First-principles data

Within DFT-r2SCAN, InFe₄Mn (P-1, no. 2) is found to have a mean energy of a set of vacancies of 1.40 eV.

Within DFT-r2SCAN, Nb₂Ba₄O₉ (P-62m, no. 189) is found to have a volume of 17.3 Å³/atom.

In₅PdCa (P4/mmm, no. 123) was studied in DFT-r2SCAN, where its volume equals 23.8 Å³/atom.

The (010) facet of silver thiophosphate (Pmn2₁, no. 31) was studied in DFT-r2SCAN, where its ionization energy equals 5.67 eV.